First-principles data

We ran LDA on ZrNbGa in No. 129 and found that its reflectance at 589 nm is 50.75 %, its refractive index at 589 nm is 3.511, its extinction coefficient at 589 nm is 2.857, its refractive index at 193 nm is 1.796 and its extinction coefficient at 193 nm is 1.934.